Simulation summary

When a neutral Sb monovacancy in Li2NaSb in Fm-3m (32-atom host supercell) is calculated with r²SCAN (remark: doubtful), the net spin moment of the cell is 1 μB. When Cr substituting for V in CaV2O5 in Pmmn (1 in 8) is calculated with r²SCAN (remark: not the ground state), the net spin moment of the cell is 9 μB and the largest spin moment on one atom is 1.684 μB. We ran GGA-PBEsol on an As atom occupying an O lattice site (5-fold site) in paraelectric Al2BaO4 (dopant: As, 12.5%) and found that its net spin moment of the cell is 1 μB and its largest spin moment on one atom is 0.431 μB. When a Fe atom occupying a Si lattice site in TiSrSi2O7 in Cmcm (1 of 8 replaced) is calculated with GGA-PBEsol (remark: doubtful: the cell isn't fully relaxed), the net spin moment of the cell is 4 μB and the largest spin moment on one atom is 2.782 μB. When a Eu atom occupying a Ga lattice site in rock-salt GaN (1 of 27 replaced) is calculated with GGA-PBEsol, the net spin moment of the cell is 6 μB and the largest spin moment on one atom is 6.044 μB. When a neutral Au monovacancy in AuCrF6 in R-3 (32-atom host supercell) is calculated with r²SCAN+rVV10, the net spin moment of the cell is 3 μB and the largest spin moment on one atom is 2.219 μB. We ran r²SCAN on a Cu atom occupying an Au lattice site in AuNi3C in Pm-3m (1 of 8 replaced) (remark: doubtful) and found that its net spin moment of the cell is 4.809 μB. When Ni substituting for Sb (next to 3 Se and 3 Te) in Sb2Se2Te in R3m (1 in 14) is calculated with mBEEF (remark: doubtful: the moment doesn't fit the electron count, so bands are partly filled on this k-mesh), the net spin moment of the cell is 1.25 μB and the largest spin moment on one atom is 1.227 μB. When a Ga atom occupying a Ge lattice site in Cr2ZnGeO6 in R3 (1 of 4 replaced) is calculated with vdW-DF2, the net spin moment of the cell is 23 μB and the largest spin moment on one atom is 2.756 μB. We ran r²SCAN+rVV10 on a P atom occupying a Sn lattice site in TiSn2O4 in P4_2/mbc (1 of 8 replaced) (remark: doubtful: the cells may be in different spin or electronic states, so their differences needn't come from the stated change) and found that its net spin moment of the cell is 0.333 μB and its largest spin moment on one atom is 0.159 μB. When a H atom occupying a N lattice site in antiperovskite Mn4N (1 of 7 replaced) is calculated with HSE, the net spin moment of the cell is 105.7 μB and the largest spin moment on one atom is 4.118 μB. When a neutral Pb monovacancy (site 2 of 2) in Pb2InLiO6 in R3 (30-atom host supercell) is calculated with r²SCAN, the net spin moment of the cell is 4 μB and the largest spin moment on one atom is 0.837 μB.